DD-PBE0 on HSE06 geometries run on α-quartz silicon dioxide in P3221, As_Si–F_i, charge +1, spin 1/2, about C1 symmetry, nucleus: As with 4 O at 1.68 to 1.69 Å, part of the defect, 2.35 Å from the atom with the most spin finished: ⁷⁵As NQCC = 36.2 MHz, Voronoi atomic spin population ρ = -0.004 electrons
r²SCAN on HSE06 geometries run on zinc-blende GaAs in F-43m, vacancy of Ga, charge -1, spin 1, about C3v symmetry, nucleus: As with 3 Ga at 2.44 to 2.46 Å, with the most spin, mean of 3 alike (remark: probably depends on the cell's size; rough, as it's sensitive to the k-mesh) finished: ⁷⁵As NQCC = 35.9 MHz